Computed values

crystal; system; functional; remark; isotropic hyperfine coupling a_iso(¹H) [MHz]; smallest-magnitude principal value of the ¹H hyperfine tensor [MHz]; ¹H hyperfine coupling tensor principal component (intermediate in magnitude) [MHz]; ¹H HFCC (largest-magnitude principal component) [MHz]
amorphous InGaZnO4 (a-InGaZnO4); "H atom (neighbours Zn at 1.66 Å (which has 3 O), Zn at 1.81 Å (3 O); nearest O at 2.27 and 2.46 Å) at an O vacancy with one H 2.5 Å away (charge 0; as H on metal; the missing O was bonded to 2 In and 2 Zn; the metals nearest to the vacant site are In at 2.3 Å, Zn at 2.4 Å, Zn at 2.4 Å, In at 2.8 Å and Zn at 2.9 Å)"; HSE06 on r2SCAN geometries; "not checked against measurements; a learned potential made the glass; it may ionize in a larger cell; this form is never the stable one in HSE06"; 14.7; 14.1; 14.2; 15.7